DFT results

Calculations on the cesium lithium silver telluride Cs₂LiAgTe₄ (space group I4̄m2) with DFT-r2SCAN yield a net magnetic moment μ of 0.00 μB per atom.